{"compound": "Si(100)-(2×1), with one F on each dimer atom", "system": "etch step (*Si)2(*SiF)SiF + HF(g) → (*Si)(*SiF)SiF2 + *SiH (HF breaking the Si-Si back bond; biaxially strained by +2%), 1.23 nm² cell", "method": "rev-vdW-DF2//r²SCAN+rVV10", "remark": "r2SCAN+rVV10 missed its lab check on barriers", "forward barrier from the adsorbed state [eV]": 1.44, "TS energy relative to isolated reactants [eV]": 1.08, "backward activation energy Ea,b [eV]": 1.81}
{"compound": "bare rutile SnO2(110)", "system": "ordered monolayer of the phosphonic acid C18H39O3P (R-PO(OH)2 → RPO3H* + H*, R = octadecyl, H* on a surface anion), 2.33 molecules per nm², 1 per cell", "method": "rev-vdW-DF2", "remark": "sensitive to the slab's thickness; protons moved, so the layer isn't quite the equation's product", "number of gauche dihedrals in the tail chains [per cell]": 0, "average number of bonds between adsorbate and surface, Nb [per molecule]": 2, "average adsorbate–substrate bond length d(O–Sn) [Å]": 2.06}
{"compound": "4H-SiC", "system": "oxygen–vacancy complex (O_C–V_Si), on the hexagonal site of C and the quasi-cubic site of Si, net spin 1 μB at charge -1 and 0 μB at charge -2", "method": "r²SCAN + one-dimensional multiphonon theory with HSE06 coupling", "remark": "the carrier changes its orbital on the way; such values missed their lab check badly, and real capture can be far faster", "direct non-radiative multiphonon capture cross-section for electrons at 300 K, defect initially in charge state -1 [cm²]": 5.1e-19}
{"compound": "reaction Rh(hfac)(CO)2(g) + 3 HCOOH(g) → Rh(s) + 10 CO(g) + 1/2 H2(g) + 6 HF(g)", "system": "hfac: hexafluoroacetylacetonate", "method": "RPBE//rev-vdW-DF2", "remark": "this method missed its lab check, putting depositions too far uphill", "E_elec(products) − E_elec(reactants) [eV]": 5.24, "free energy of reaction, ΔGr, at 200 °C and a partial pressure of 1 bar for each gas [eV]": -4.77, "free energy of reaction, ΔGr, at 300 °C and a partial pressure of 1 bar for each gas [eV]": -6.65, "free energy of reaction, ΔGr, at 400 °C and a partial pressure of 1 bar for each gas [eV]": -8.52}
{"compound": "a-SiO2 with an OH site density of 4.1 sites/nm²", "system": "reaction [C6H4N3]* + Ru(EtCp)2 → EtCp* + [C6H4N3]Ru(EtCp) (Ru(EtCp)2 = bis(ethylcyclopentadienyl)ruthenium) at a full inhibitor layer of benzotriazole (bound by benzotriazole + OH* → C6H4N3* + H2O; 2.1 per nm²), less one molecule per cell,, 1.45 nm² cell", "method": "rev-vdW-DF2//r²SCAN+rVV10", "remark": "not checked against measurements; one patch of a glass that a learned potential made; the reference layer relaxed to a lower form; the slab has a lower form", "energy of the adsorbed products relative to the separated reactants [eV]": 1.80}
{"compound": "amorphous InGaZnO4", "system": "O atom (bonded to 2 In and 1 Ga; 3.17 Å from the defect) at an O vacancy holding one H (charge -1; as H on metal; the missing O was bonded to 2 In and 1 Ga; nearest metals In at 1.9 Å, In at 2.5 Å, Ga at 3.1 Å, Ga at 3.7 Å and Ga at 3.8 Å)", "method": "r²SCAN", "remark": "such values missed their lab check; a learned potential made the glass; it may ionize in a larger cell; metals trap two of the electrons, and in HSE06 such forms are almost never as stable as charge +1", "C_Q(¹⁷O) [MHz]": 4.33, "asymmetry parameter η of the electric field gradient tensor": 0.04}
{"compound": "gas-phase reaction Ag(iPrCp) → Ag + iPrCp", "method": "CCSD(T)//PBE0-D3(BJ)", "remark": "not checked against measurements", "enthalpy of bond dissociation at 298 K [kJ mol⁻¹]": 148.5}
{"compound": "ZrCp(NMe2)3 adsorbed on bare C54-TiSi2(001)", "system": "coverage 0.64 per nm², intact", "method": "r²SCAN+rVV10", "remark": "the thin slab distorts; the surface is metastable, as it has a lower form; at best metastable, as a reacted form is lower in r2SCAN+rVV10", "energy cost of deforming the surface to its adsorbed geometry [eV]": 0.88, "adsorbate deformation energy [eV]": 3.06, "interaction energy between the deformed adsorbate and the deformed surface [eV]": -6.42, "E_ads,nl (nonlocal dispersion part of the adsorption energy) [eV]": -1.10}
{"compound": "amorphous In-Ga-Zn oxide (In:Ga:Zn = 1:1:2)", "system": "O atom (neighbours Ga at 1.91 Å (which has 5 O), Zn at 1.92 Å (4 O), In at 2.09 Å (6 O), Zn at 2.43 Å (5 O)), defect-free, quenched sample 3, 1 eV broadening, energy scale calibrated to ZnO's measured peak", "method": "r²SCAN with half a core hole", "remark": "such values missed their lab check; a learned potential made the glass", "onset energy of the oxygen K-edge NEXAFS spectrum at the 0.25 Mb level [eV]": 531.84, "O K-edge XAS intensity-weighted average energy (IWAE, 528–548 eV) [eV]": 539.00, "position of the 1st of 4 absorption peaks at the O K edge [eV]": 533.6, "energy of the 2nd of 4 peaks in the O K-edge XANES [eV]": 535.6, "photon energy at the 3rd of 4 O K-edge absorption maxima [eV]": 540.4, "location of the 4th of 4 maxima in the O K-edge absorption cross-section [eV]": 544.6}
{"compound": "amorphous 5:1:3 indium-gallium-zinc oxide", "system": "O atom (bonded to 4 In at 2.16 to 2.23 Å), defect-free, quenched sample 2", "method": "HSE06 on r²SCAN geometries", "remark": "such values missed their lab check; a learned potential made the glass", "C_Q(¹⁷O) [MHz]": 2.53}
{"compound": "the gas-phase reaction AuMe(NMe3) → AuMe + NMe3", "method": "CCSD(T)//PBE0-D3(BJ)", "enthalpy of bond dissociation at 298 K [kJ mol⁻¹]": 137.1}
{"compound": "complexation reaction [La(H2O)9]³⁺ + NH3 = [La(NH3)(H2O)7]³⁺ + 2 H2O in water", "method": "PBE0-D3(BJ)/SMD//B3LYP-D4 with 12 explicit outer waters", "remark": "the same calculation in ωB97M-V/SMD missed its lab check; the method's mean absolute error on like measurements is 2.2 log units", "log₁₀ K_bind (25 °C)": 2.0}